Computed values

* BiInS<sub>3</sub> (#36): SCAN+rVV10 hole mass (harmonic mean over directions) 0.733 m_e